## Ca2AcHF6 (space group Imm2, orthorhombic)
DFT-r2SCAN results
energy above competing phases: 50 meV/atom

## Mg2ScTaO6 (space group R3, rhombohedral)
r2SCAN+rVV10 results
energy above competing phases: 17 meV/atom

## Ac2BeO4 (space group P21/c)
DFT-r2SCAN results
energy above competing phases: 3 meV/atom

## Be(BF4)F (space group Cc, monoclinic)
r2SCAN+rVV10 results
energy above competing phases: 17 meV/atom

## La4Ac2O6Te3 (space group I4/mmm, tetragonal)
DFT-r2SCAN results
energy above competing phases: 6 meV/atom

## La2C3 (space group C2/m, monoclinic)
r2SCAN+rVV10 results
energy above competing phases: 18 meV/atom
states at Fermi level: 0.44 per eV per atom

## ThIrSn (space group P-62m, hexagonal)
DFT-r2SCAN results
energy above competing phases: -132 meV/atom
states at Fermi level: 0.22 per eV per atom

## LiNbRhGa (space group F-43m)
r2SCAN+rVV10 results
energy above competing phases: -79 meV/atom

## Hg6(B3O6)(BO3) (space group R3, rhombohedral)
DFT-r2SCAN results
energy above competing phases: 29 meV/atom

## Li2TlBi3F16 (space group P-4, tetragonal)
DFT-r2SCAN results
energy above competing phases: 39 meV/atom

## NaZnInTe3 (space group Cc, monoclinic)
DFT-r2SCAN results
energy above competing phases: 24 meV/atom

## SrO (space group P63/mmc)
r2SCAN+rVV10 results
energy above competing phases: 47 meV/atom